Computed values

HSE run on HgZnS2 (P-4m2), (100) surface, ending in HgS over ZnS, from the bulk band edges finished: electron affinity = 4.92 eV
r2SCAN with HSE06 band edges run on ferroelectric orthorhombic HfO2, Hf interstitial (Hf_i) (remark: further charges may be stable) finished: photoluminescence linewidth at 300 K for recombination of a valence-band hole with the defect in charge state +3 = 0.70 eV
r²SCAN run on DyPd2Si2 (I4/mmm), (103) surface, top layer Pd, then Si finished: γ_surf = 1.39 J m⁻²
HSE run on zinc-blende CdTe (F-43m), pair made of a Te-site vacancy and substitutional Ga on the Cd site (VTe–GaCd) (remark: shallow levels aren't counted) finished: q_max (most positive stable charge) = 3 e, minimum stable defect charge q = -1 e
r2SCAN+U run on double perovskite Ca2FeSbO6, (001) surface, top layer 2 O, then FeSb, from the bulk band edges finished: IP = 6.44 eV
r2SCAN with HSE06 band edges run on Y(SeO3)F (P21/m), interstitial O finished: acceptor ionization energy (0/-1) = 3.00 eV, (0/-1) level's depth below the conduction band minimum = 2.50 eV, (-1/-2) level relative to the valence band maximum = 3.18 eV, (-1/-2) level's depth below the conduction band minimum = 2.32 eV
r2SCAN+rVV10 with HSE06 band edges run on AgScP2S6 (P-31c), Sc-site vacancy (VSc) (remark: further charges may be stable) finished: (-2/-3) level relative to the valence band maximum = 2.09 eV, (-2/-3) level's depth below the conduction band minimum = 0.87 eV
r2SCAN with HSE06 band edges run on KNaNdTaO5 (P4/nmm), O-site vacancy (VO), 8j, frac. coords. 0.02 0.02 0.67 (remark: further charges may be stable) finished: number of unpaired spins in charge state +2 = 0.00, number of unpaired spins in charge state +1 = 1, number of unpaired spins in charge state 0 = 0.00
r²SCAN run on Ta2Si (Pnma), (210) surface, top layer Si, then Ta finished: outward shift δz of outer Si atoms with respect to mid-slab = 0.06 Å
r²SCAN run on ScHfGe2 (Amm2), (001) surface, top layer Ge, then Hf and, on the other side, top layer Ge, then Sc finished: surface energy γ̄ (mean of top and bottom surfaces) = 1.19 J m⁻², average of the principal surface stresses (mean of both faces, tension positive) = 2.2 N/m
r²SCAN run on Ta12NbO33 (C2) finished: formation energy from the elements = -3.02 eV per atom
r2SCAN+rVV10 run on Pb3SnTe4 (Pm-3m) finished: cell volume per atom = 33.6 A^3/atom
r2SCAN with HSE06 band edges run on Sm2CoScO6 (P21/c), substitutional Mg on the Sc site (MgSc) (remark: further charges may be stable) finished: zero-phonon line for electron capture in charge state 0 = 3.65 eV, relaxation energy for electron capture in charge state 0 = 0.60 eV, mean phonon energy E_ph for capture of an electron by the 0 charge state = 74 meV, S (Huang–Rhys, lower bound) for e⁻ capture at q = 0 = 8.0, classical electron capture barrier for charge state 0 = 3.90 eV, luminescence peak if a centre of charge 0 captures an electron radiatively = 3.05 eV
r²SCAN run on NiIr (I41/amd), (112) surface, top layer NiIr, then NiIr finished: γ_surf = 2.36 J m⁻²
r2SCAN+rVV10 run on Cu0.5Ag0.5InTe2 (I-42d), random solid solution finished: cell volume per atom = 31.6 A^3/atom
r²SCAN run on MgZnO2 (Pmc21), (010) surface, top layer ZnO, then MgO finished: outward shift δz of outer O atoms with respect to mid-slab = -0.06 Å, outward shift δz of outer Zn atoms with respect to mid-slab = -0.31 Å